DFT results

Calculations on an O atom (bonded to 2 In and 1 Ga at 1.84 to 2.25 Å) in amorphous InGaZnO4 of low density (5.24 g/cm³) (defect-free, quenched sample 2) with HSE06 on r2SCAN geometries (remark: such values missed their lab check; a learned potential made the glass) yield a ¹⁷O C_Q of 4.24 MHz.